| formula | symmetry | case | functional | remark | result |
|---|---|---|---|---|---|
| NaLi2GaI4 | I4/mmm | - | PET-OMat-S (machine-learned potential) | - | mean atomic volume 32.2 Å³ per atom |
| Mg4ZnS3Se2 | R3m | -0.5% biaxial strain in the (0001) plane | r2SCAN | without LO-TO splitting | maximum zone-center phonon frequency (no LO-TO splitting) 405 1/cm |
| Rh2As | Fm-3m | - | AM05 | - | N(E) within ~0.2 eV of EF 0.350 states/eV per atom; ⟨vF⟩ 7.957 10⁵ m/s |
| CuIr3 | Cmmm | - | HSE06 | - | heat of formation 0.18 eV atom⁻¹ |
| Na2AuCoO4 | Cm | - | HSE12s | - | mean atomic volume 14.1 Å³ per atom |
| TaTiN2 | P-62m | - | LDA | - | N(E) within ~0.4 eV of EF 0.572 states/eV per atom |
| CaAgP | P63/mmc | - | r2SCAN | - | lowest optical phonon frequency at Γ (imaginary shown as negative) 50.75 1/cm |
| SrCa2O3 | P-3m1 | - | PET-OMat-S (machine-learned potential) | - | bulk modulus B 96 GPa |